crystal  symmetry  method  magnetization M [μ_B/atom]
RhAl$_{2}$O$_{5}$  Cmcm  DFT (r2SCAN)  0.00
MgHfO$_{4}$H$_{2}$  P2$_{1}$/c  r2SCAN+rVV10  0.00